[HSE06] Ti2WTa2C5 (R3m): electronic density of states near the Fermi level (within about 0.4 eV) = 0.244 states/eV per atom
[r2SCAN] tetragonal AuCo2V2 (P4/mbm), neutral Co-on-vanadium antisite (Co_V), 30 atoms per supercell, pure elements as reference (remark: doubtful: the cells may be in different spin or electronic states, so their differences needn't come from the stated change): formation enthalpy = 0.44 eV